Calculated properties

When cubic Ge7C (P-43m) is calculated with DFT-r2SCAN, the density of states within about 0.4 eV of the Fermi level is 0.078 states/eV per atom, the shear modulus (Hill average) is 60.62 GPa, the Young's modulus (Hill average) is 146.8 GPa, the highest zone-centre vibration of the computed cell is 500.1 cm⁻¹, the energy of mixing from C and Ge in the Fd-3m structure is 305.9 meV/atom and the Poisson's ratio (Hill average) is 0.211.